1. MoAs₂(100) surface (C2/m), 15.8 Å thick layer: r2SCAN density of states within about 0.2 eV of the Fermi level 0.465 states/eV per atom
2. Ni2AlBi (Pmn21), (100) surface, 5.9 Å film: LDA density of states within about 0.2 eV of the Fermi level 0.623 states/eV per atom
3. CaFe2P2 (I4/mmm), (101) surface, 3.6 Å film: vdW-DF (remark: doubtful) density of states within about 0.2 eV of the Fermi level 1.079 states/eV per atom
4. Hf₃Se₅Te (Cm): PBEsol (remark: doubtful) density of states within about 0.2 eV of the Fermi level 0.090 states/eV per atom